Simulation summary

BaIn2Sb4 (space group Pnma), temperature: 600, carriers: electrons, doping: 19; r2SCAN meta-GGA; AMSET input longitudinal modulus: 61 GPa
La2PbTe4 (space group I-42d); strained cells' stresses (r2SCAN+rVV10); AMSET input longitudinal modulus: 81 GPa